| Crystal | Symmetry | Theory | Distance to the next valence band [eV] |
|---|---|---|---|
| NaGaF₄ | Pbcn | r²SCAN | 0.00 |
| C4H6N10 | P21/c | r2SCAN+rVV10 | 0.00 |
| CsCl₃ | R3̄m | r2SCAN+rVV10 | 0.00 |
| SrMoO₄ | C2/m | r²SCAN | 0.02 |
| Cd3(BO3)(PO4) | Pna21 | r²SCAN | 0.00 |
| TaNbO₅ | Pnma | r²SCAN | 0.00 |
| PbSeO3 | P21/c | r²SCAN | 0.00 |
| CsRb2Cd2Cl7 | I4/mmm | r2SCAN+rVV10 | 0.00 |
| BaHfV2O8 | P-3m1 | r²SCAN | 0.11 |
| CaMgHgF6 | P42nm | r²SCAN | 0.00 |
| Ba₂InAsO | P2₁/m | r2SCAN+rVV10 | 0.40 |
| Tl₂CaNb₂O₇ | C2/m | r2SCAN+rVV10 | 0.18 |
| C₁₆H₁₉NO₄ | P2₁ | r2SCAN+rVV10 | 0.00 |
| Aurivillius-phase SrBi₂Nb₂O₉ | Cmc2₁ | r²SCAN | 0.00 |
| LiScS₂ | R3̄m | r²SCAN | 0.00 |
| K₂SrCdF₆ | P2₁/c | r²SCAN | 0.00 |
| Tl₂BeF₄ | Pnma | r²SCAN | 0.00 |
| Cs4Rb3AgCl8 | C2/m | r2SCAN+rVV10 | 0.28 |
| NaZnHf₂F₁₁ | C2/m | r²SCAN | 0.11 |
| TlCdGaF6 | Imma | r²SCAN | 0.02 |
| Mg₃V₂O₈ | Cmce | r²SCAN | 0.08 |
| BaInAsO | Pmc2₁ | r2SCAN+rVV10 | 0.40 |
| C28H18Cl6 | P-1 | r2SCAN+rVV10 | 0.18 |
| K3Ag3MgBr8 | R-3m | r2SCAN+rVV10 | 0.00 |
| Zr2Ni2InSb | I-42d | r²SCAN | 0.00 |
| Sr₃Sc₂Si₃O₁₂ | Ia3̄d | r²SCAN | 0.00 |
| Tl₃Sm₂ErSe₆ | C2/m | r2SCAN+rVV10 | 1.02 |
| K₂ZnF₄ | I4/mmm | r²SCAN | 0.20 |
| CuGaTe4Cl4 | P21/c | r2SCAN+rVV10 | 0.00 |
| Na₂LiCdCl₅ | Cmc2₁ | r²SCAN | 0.00 |
| Bi₂Ge₂S₅ | P3̄m1 | r2SCAN+rVV10 | 0.51 |
| TaOIBrCl | C2/m | r2SCAN+rVV10 | 0.06 |